r²SCAN+SOC run on CaIrP [I4₁md], (110) surface, film 11.7 angstroms in thickness finished: work function = 3.68 eV
DFT-r2SCAN run on IrCo7 [R-3m], (11-20) surface, 5.1 Å film (remark: doubtful: the cells may be in different spin or electronic states, so their differences needn't come from the stated change) finished: work function = 4.52 eV
DFT-PBEsol run on NiPt, (001) film, about 8 Å thick finished: work function = 5.47 eV
rev-vdW-DF2 run on TiAl5 [C2/m], (010) surface, 17.1 Å film finished: work function = 4.10 eV
DFT-r2SCAN run on Co₂Ge₃, (010)-oriented film, approximately 10 Å thick finished: work function = 4.58 eV
TASK run on RuCo₂Al [Fm3̄m], (110) surface, film 8.2 angstroms in thickness (remark: doubtful) finished: work function = 4.45 eV
r²SCAN+rVV10 run on Au₃O₄ [P2₁/c], (001) surface, film 8.1 angstroms in thickness finished: work function = 6.96 eV
DFT-r2SCAN run on Ta₄CS₅ [C2/m], (100) surface, film 21.9 angstroms in thickness (remark: doubtful) finished: work function = 4.09 eV